Task: estimate the r²SCAN on r²SCAN+rVV10 geometries result for a freestanding ZrO2 membrane with (111) faces and 6 cation layers, derived from the polar oIII polymorph (Pca2_1) (polar axis c, with 1 × (OH⁻ added on the positive face and H⁺ added on the negative face), doped with 1 Si for Zr per 46 Å² cell, dopants in the middle layers) (remark: not checked against measurements).
Answer: ΔE_sol (reactant α-cristobalite, product m-ZrO2) 2.139 eV per Si

Q: What does one-shot HSE06 on r²SCAN+rVV10 orbitals and geometries give for a freestanding HfO2 membrane with (010) faces and 6 cation layers, derived from the polar oIII polymorph (Pca2_1) (polar axis c, 2×1 cell, bare, doped with 1 Si for Hf per 53 Å² cell, dopants in the second cation layer at the face with the higher vacuum level before doping) (remark: not checked against measurements)?
A: The ΔE_sol (reactant α-cristobalite, product m-HfO2) is 0.858 eV per Si.